DFT results

(2×2)-O/Ru(0001) (0.25 ML, hcp hollow), surface Ru atom (bonded to 9 Ru, and to F of the adsorbate; 1.2 Å below the adsorbate-free surface's top heavy atom) beside intact adsorbed SiMe3F, θ = 0.99 nm⁻²
functional: r2SCAN ΔSCF on r2SCAN+rVV10 geometries
remark: its lab check passed, but had no case like this
Ru 3d5/2 BE (vs. E_F, one-point calibration to experiment): 279.64 eV
ΔBE(Ru 3d5/2) vs. the substrate peak: -0.36 eV
initial-state contribution to the Ru 3d5/2 core-level shift relative to the substrate peak: -0.31 eV
ΔBE_final(Ru 3d5/2) vs. substrate peak: -0.05 eV